Task: estimate the r²SCAN result for the 11 O atoms (those within 4 Å of the defect) at an O vacancy (charge +2; the missing O was bonded to 4 In; nearest metals In at 1.8 Å, In at 2.2 Å, In at 2.2 Å, In at 2.8 Å and In at 3.6 Å) in amorphous In-Ga-Zn oxide (In:Ga:Zn = 5:1:6) (remark: not checked against measurements; a learned potential made the glass; includes a lasting rearrangement of the glass; without the cell's charged background, about 0.2 eV higher per unit of positive charge).
Answer: mean O 1s binding energy shift in the initial-state approximation, relative to the same atoms without the defect 0.15 eV

Q: What does r²SCAN give for the 10 O atoms (those within 4 Å of the defect) at interstitial H (charge -1; as H on metal; nearest metals Ga at 1.6 Å, Zn at 2.1 Å, Zn at 3.0 Å, In at 3.2 Å and Zn at 3.3 Å) in a-In–Ga–Zn–O with cation ratio In:Ga:Zn = 1:1:2 (remark: not checked against measurements; a learned potential made the glass; usually not the lowest form at this charge; includes a lasting rearrangement of the glass; without the cell's charged background, about 0.2 eV higher per unit of positive charge)?
A: The mean O 1s binding energy shift in the initial-state approximation, relative to the same atoms without the defect is 0.05 eV.

Q: What does r²SCAN give for the 13 O atoms (those within 4 Å of the defect) at an O vacancy holding one H (charge +1; as H on metal; the missing O was bonded to 2 In and 2 Zn; nearest metals Zn at 1.8 Å, Zn at 2.3 Å, In at 2.5 Å, In at 2.6 Å and Zn at 2.8 Å) in amorphous In-Zn oxide (In:Zn = 1:3) (remark: not checked against measurements; a learned potential made the glass; without the cell's charged background, about 0.2 eV higher per unit of positive charge)?
A: The mean O 1s binding energy shift in the initial-state approximation, relative to the same atoms without the defect is 0.04 eV.

Q: What does r²SCAN give for the 12 non-hydroxyl O atoms (those within 4 Å of the defect) at interstitial H (charge -1; as a hydroxyl; nearest metals Ga at 2.4 Å, Zn at 2.6 Å, In at 2.8 Å, Zn at 3.3 Å and Zn at 3.4 Å) in a-InGaZnO4 at a low density of 4.75 g/cm³ (remark: not checked against measurements; a learned potential made the glass; metals trap two of the electrons, and in HSE06 such forms are almost never as stable as charge +1; includes a lasting rearrangement of the glass; without the cell's charged background, about 0.2 eV higher per unit of positive charge)?
A: The mean O 1s binding energy shift in the initial-state approximation, relative to the same atoms without the defect is -0.21 eV.

Q: What does PBEsol on r2SCAN geometries give for the model's 7 O atoms bonded to four Al in the amorphous Al2O3 in a stack of amorphous Al2O3 capacitor with W(110) electrodes and 6.2 excess O atoms per nm² (remark: atoms' shifts narrowly missed their lab check; one small model of the interface; the stack has a lower, rebuilt form; the shift's zero is unsure by a few tenths of an eV)?
A: The average initial-state contribution to the O 1s binding-energy shift, measured from the mean line 3 to 5.5 Å into the amorphous Al2O3 from the metal is 0.45 eV, the min. initial-state O 1s BE shift vs. the mean BE in a-Al2O3, 3–5.5 Å from the metal is -0.21 eV and the upper end of the range of initial-state O 1s XPS shifts relative to the mean line 3 to 5.5 Å away from the metal in amorphous Al2O3 is 1.31 eV.

Task: estimate the r²SCAN result for the 13 O atoms (those within 4 Å of the defect) at an O vacancy (charge 0; the missing O was bonded to 1 In and 2 Ga; nearest metals Ga at 1.4 Å, In at 1.7 Å, Ga at 2.9 Å, Zn at 3.3 Å and Ga at 3.4 Å) in a-In–Ga–Zn–O with cation ratio In:Ga:Zn = 1:2:1 (remark: not checked against measurements; a learned potential made the glass).
Answer: mean O 1s binding energy shift in the initial-state approximation, relative to the same atoms without the defect -0.10 eV

Task: estimate the r²SCAN result for the 11 O atoms (those within 4 Å of the defect) at an O vacancy (charge +2; the missing O was bonded to 1 Ga and 3 Zn; nearest metals Zn at 2.1 Å, Zn at 2.4 Å, Ga at 2.5 Å, Ga at 2.9 Å and Zn at 3.2 Å) in a-In–Ga–Zn–O with cation ratio In:Ga:Zn = 1:3:6 (remark: not checked against measurements; a learned potential made the glass; the structure isn't a minimum in HSE06; includes a lasting rearrangement of the glass; without the cell's charged background, about 0.2 eV higher per unit of positive charge).
Answer: mean O 1s binding energy shift in the initial-state approximation, relative to the same atoms without the defect 0.03 eV

Q: What does PBEsol on HSE06+D3(BJ) geometries give for the model's 48 O atoms bonded to four Sn in the SnO in a stack of non-crystalline Al2O3 on (001)-oriented SnO (remark: atoms' shifts narrowly missed their lab check; one small model of the interface)?
A: The mean initial-state ΔBE(O 1s) relative to the SnO interior average is -0.01 eV, the lower end of the range of initial-state O 1s binding energy shifts from the average line inside the SnO is -0.19 eV and the max. initial-state O 1s CLS (vs. SnO-interior average) is 0.23 eV.

Q: What does PBEsol on r2SCAN geometries give for the model's 7 O atoms bonded to two W and one Hf in the orthorhombic Hf0.5Zr0.5O2 in a stack of orthorhombic Hf0.5Zr0.5O2 capacitor with W(001) electrodes and 6.0 excess oxygen atoms per nm² (remark: atoms' shifts narrowly missed their lab check; one small model of the interface; the stack has a lower, rebuilt form; the shift's zero is unsure by a few tenths of an eV)?
A: The mean initial-state O 1s binding-energy shift (relative to the mean line 3 to 5.5 Å from the metal in the orthorhombic Hf0.5Zr0.5O2) is 0.25 eV, the lowest initial-state O 1s binding-energy shift (relative to the mean line 3 to 5.5 Å from the metal in the orthorhombic Hf0.5Zr0.5O2) is 0.12 eV and the highest initial-state O 1s binding-energy shift (relative to the mean line 3 to 5.5 Å from the metal in the orthorhombic Hf0.5Zr0.5O2) is 0.37 eV.

Q: What does r²SCAN give for the 12 non-hydroxyl O atoms (those within 4 Å of the defect) at interstitial H (charge -1; as a hydroxyl; nearest metals In at 2.3 Å, In at 2.6 Å, In at 2.7 Å, In at 2.8 Å and In at 3.0 Å) in amorphous-phase In2O3 (remark: not checked against measurements; a learned potential made the glass; it may ionize in a larger cell; metals trap two of the electrons, and in HSE06 such forms are almost never as stable as charge +1; includes a lasting rearrangement of the glass; without the cell's charged background, about 0.2 eV higher per unit of positive charge)?
A: The mean O 1s binding energy shift in the initial-state approximation, relative to the same atoms without the defect is -0.14 eV.

Task: estimate the r²SCAN result for the 12 O atoms (those within 4 Å of the defect) at an O vacancy (charge 0; the missing O was bonded to 2 In and 1 Ga; nearest metals Ga at 1.6 Å, In at 1.9 Å, In at 2.6 Å, Zn at 2.7 Å and Zn at 2.9 Å) in amorphous In-Ga-Zn oxide (In:Ga:Zn = 2:1:1) (remark: not checked against measurements; a learned potential made the glass).
Answer: mean O 1s binding energy shift in the initial-state approximation, relative to the same atoms without the defect 0.04 eV

Task: estimate the r²SCAN result for the 10 O atoms (those within 4 Å of the defect) at interstitial H (charge -1; as H on metal; nearest metals Zn at 1.6 Å, Zn at 2.0 Å, Ga at 2.5 Å, In at 3.2 Å and In at 3.2 Å) in a-In–Ga–Zn–O with cation ratio In:Ga:Zn = 4:2:3 (remark: not checked against measurements; a learned potential made the glass; usually not the lowest form at this charge; without the cell's charged background, about 0.2 eV higher per unit of positive charge).
Answer: mean O 1s binding energy shift in the initial-state approximation, relative to the same atoms without the defect -0.20 eV